Calculated properties

AgPd$_{2}$Zn (P4/mmm, No. 123), started as Cmmm / r2SCAN+SOC / density of states within about 0.2 eV of the Fermi level 0.191 states/eV per atom / mean Fermi velocity 7.701 10⁵ m/s / energy relative to the Fm-3m structure 10.83 meV/atom
TiTe$_{3}$ (P4/mmm, No. 123), +2% biaxial strain in the (110) plane, other dimensions held / r2SCAN / density of states within about 0.2 eV of the Fermi level 0.510 states/eV per atom / mean Fermi velocity 7.563 10⁵ m/s / spin polarisation near the Fermi level 47.85 % / largest spin moment on one atom 1.648 μB / energy relative to the unstrained cell 9.673 meV/atom / mean in-plane stress, positive in tension 2.553 GPa